Calculated properties

Crystal & Space group & Case & Method & Remark & Result & measured \\
\hline
Ta$_3$MoN$_2$ & P3m1, no. 156 & under biaxial strain of -1.5% in the (0001) plane & DFT (r2SCAN) & - & density of states within about 0.2 eV of the Fermi energy 0.478 states/eV per atom; strain energy E$_s$ 4.944 meV per atom; mean biaxial stress (tension positive) -4.128 GPa & - \\
Hf$_2$Ti$_4$NiSb & Pm, no. 6 & under biaxial strain of +1.6% in the (100) plane & DFT (r2SCAN) & - & density of states within about 0.2 eV of the Fermi energy 0.960 states/eV per atom; strain energy E$_s$ 6.800 meV per atom; mean biaxial stress (tension positive) 3.665 GPa & - \\
MnCo$_2$Al & Fm$\bar{3}$m, no. 225 & under biaxial strain of +1.5% in the (001) plane & TASK & - & density of states within about 0.2 eV of the Fermi energy 0.692 states/eV per atom; avg. Fermi velocity v$_F$ 3.208 10⁵ m/s; spin polarisation in the vicinity of the Fermi level -39.10 %; maximum spin magnetic moment on a single atom 3.338 μB & - \\
NpCo$_2$ & Fd$\bar{3}$m, no. 227 & under biaxial strain of +0.75% in the (001) plane & DFT (LDA) & - & density of states within about 0.2 eV of the Fermi energy 1.969 states/eV per atom; spin polarisation in the vicinity of the Fermi level 45.79 %; maximum spin magnetic moment on a single atom 1.813 μB & unstrained NpCo2 (Laves phase, Fd-3m): ordered moment = 0.5 μB (polycrystal, for Np, 5 K, field-induced ferromagnetic state above 25 kOe, neutron diffraction) \\
C1b NiMnSb & - & - & DFT (LDA) & - & density of states within about 0.2 eV of the Fermi energy 0.298 states/eV per atom; avg. Fermi velocity v$_F$ 6.966 10⁵ m/s; spin polarisation in the vicinity of the Fermi level 56.95 %; maximum spin magnetic moment on a single atom 3.408 μB & ordered moment = 3.85 μB (half-Heusler, for Mn, spin moment only, XMCD sum rules) \\
SrIr2B2 & Fddd & +1.5% biaxial strain in the (001) plane & OFR2 & - & density of states within about 0.2 eV of the Fermi energy 0.189 states/eV per atom & - \\
NbSnS$_2$Se$_2$ & P$\bar{3}$m1, no. 164 & under biaxial strain of +0.5% in the (0001) plane & rev-vdW-DF2 & - & density of states within about 0.2 eV of the Fermi energy 0.384 states/eV per atom; strain energy E$_s$ 0.461 meV per atom; mean biaxial stress (tension positive) 0.751 GPa & - \\
SrPdIrAl$_5$ & Imm2, no. 44 & - & DFT (r2SCAN) & - & density of states within about 0.2 eV of the Fermi energy 0.380 states/eV per atom; Hill shear modulus 44.45 GPa; E$_{VRH}$ 112.3 GPa; polycrystalline Poisson's ratio ν (Hill average) 0.264; polycrystalline longitudinal sound velocity 4.924 km s⁻¹; transverse wave speed c$_T$ in a polycrystalline solid 2.790 km s⁻¹ & - \\
ScP (scandium phosphide) & P$\bar{6}$m2, no. 187 & - & TPSS & - & density of states within about 0.2 eV of the Fermi energy 0.135 states/eV per atom & - \\
Sn$_2$Si$_4$GeC & Pm, no. 6 & P = 6 GPa & AM05 & - & density of states within about 0.2 eV of the Fermi energy 0.122 states/eV per atom & - \\
Ru$_2$PtGa$_3$ & P4/mmm, no. 123 & - & WC & - & density of states within about 0.2 eV of the Fermi energy 0.481 states/eV per atom & - \\
HfTa$_3$CN$_2$ & Imm2, no. 44 & - & DFT (r2SCAN) & - & density of states within about 0.2 eV of the Fermi energy 0.383 states/eV per atom & - \\
ZrV$_2$N & Cmmm, no. 65 & P = 15 GPa & revTPSS & - & density of states within about 0.2 eV of the Fermi energy 0.868 states/eV per atom; avg. Fermi velocity v$_F$ 2.348 10⁵ m/s & - \\
Ca$_2$HfFeO$_6$ & Fm$\bar{3}$m, no. 225 & - & DFT-PBEsol & - & density of states within about 0.2 eV of the Fermi energy 0.343 states/eV per atom; spin polarisation in the vicinity of the Fermi level -100 %; Hill shear modulus 78.47 GPa; E$_{VRH}$ 207.4 GPa; elastic modulus C$_{11}$ 395.4 GPa; elastic modulus C$_{12}$ 93.04 GPa & - \\
UFe2P2 & P4/nmm & biaxially strained by +0.5% in the (001) plane & PBEsol+SOC & - & density of states within about 0.2 eV of the Fermi energy 1.231 states/eV per atom; maximum spin magnetic moment on a single atom 0.093 μB; magnitude of the largest atomic orbital magnetic moment 0.116 μB & - \\
GeSe$_3$ & P2$_1$/m, no. 11 & - & MS2 & - & density of states within about 0.2 eV of the Fermi energy 0.045 states/eV per atom & - \\
Pt4Al & I4/m & - & DFT-PBEsol & - & density of states within about 0.2 eV of the Fermi energy 1.045 states/eV per atom & - \\
Sc$_2$ZrPd & P4/mmm, no. 123 & under biaxial strain of +1% in the (001) plane, other dimensions fixed & DFT (r2SCAN) & - & density of states within about 0.2 eV of the Fermi energy 1.076 states/eV per atom; avg. Fermi velocity v$_F$ 3.061 10⁵ m/s; strain energy E$_s$ 2.589 meV per atom; mean biaxial stress (tension positive) 2.060 GPa & - \\
ZrTiTe4 & P2/m & +1% uniaxial strain along [001] & v2-sregTM & - & density of states within about 0.2 eV of the Fermi energy 0.336 states/eV per atom & - \\
Mg$_2$PdAl & P6$_3$/mmc, no. 194 & - & DFT-PBEsol & - & density of states within about 0.2 eV of the Fermi energy 0.307 states/eV per atom; Hill shear modulus 45.50 GPa; E$_{VRH}$ 115.1 GPa; elastic modulus C$_{11}$ 156.0 GPa; elastic modulus C$_{12}$ 73.26 GPa; elastic modulus C$_{13}$ 40.72 GPa & - \\
TaNi$_7$ & Fm$\bar{3}$m, no. 225 & +1.5% [110] uniaxial strain & r²SCAN-L & - & density of states within about 0.2 eV of the Fermi energy 1.054 states/eV per atom & - \\
Ti2VS2Se4 & P3m1 & - & DFT (LDA) & - & density of states within about 0.2 eV of the Fermi energy 0.482 states/eV per atom; spin polarisation in the vicinity of the Fermi level -24.43 %; maximum spin magnetic moment on a single atom 0.374 μB & - \\
CeNiAl & P$\bar{6}$2m, no. 189 & keeping the CeNiCd lattice & DFT (r2SCAN) & doubtful: the average over energy may be far from the value at the Fermi level itself, and can even change the other way & density of states within about 0.2 eV of the Fermi energy 1.857 states/eV per atom & - \\
Sn$_3$Si$_6$C & Imm2, no. 44 & under biaxial strain of +1% in the (001) plane & hybrid DFT (HSE06) & doubtful: the k-mesh, or the interpolation on it, may be too coarse & density of states within about 0.2 eV of the Fermi energy 0.097 states/eV per atom & - \\
PtCd$_4$ & Ccce, no. 68 & - & WC & - & density of states within about 0.2 eV of the Fermi energy 0.406 states/eV per atom & - \\
Ti$_2$HfMoC$_4$ & C2/m, no. 12 & keeping the Ti$_2$VMoC$_4$ lattice & hybrid DFT (HSE06) & - & density of states within about 0.2 eV of the Fermi energy 0.239 states/eV per atom & - \\
Mg2Ni2Si3 & C2/m & +2% uniaxial strain along [100] & DFT (LDA) & - & density of states within about 0.2 eV of the Fermi energy 0.298 states/eV per atom & - \\
AgCdSeF & P4/nmm, no. 129 & keeping the AgPbSeF lattice & optB88-vdW & - & density of states within about 0.2 eV of the Fermi energy 0.178 states/eV per atom & - \\
HfZrTaS$_6$ & R3, no. 146 & - & optB88-vdW & - & density of states within about 0.2 eV of the Fermi energy 0.420 states/eV per atom & - \\
BaMn2Sn2 & I4/mmm & - & HSEsol & - & density of states within about 0.2 eV of the Fermi energy 0.127 states/eV per atom; maximum spin magnetic moment on a single atom 4.299 μB & - \\
ZrAu$_3$ & Pmmn, no. 59 & under biaxial strain of +3% in the (010) plane & M06-SX & - & density of states within about 0.2 eV of the Fermi energy 0.336 states/eV per atom & - \\
VTe$_2$ (vanadium ditelluride) & P6$_3$mc, no. 186 & under biaxial strain of +2.25% in the (0001) plane, other dimensions fixed & rev-vdW-DF2 & doubtful: the average over energy may be far from the value at the Fermi level itself, and can even change the other way & density of states within about 0.2 eV of the Fermi energy 0.764 states/eV per atom & - \\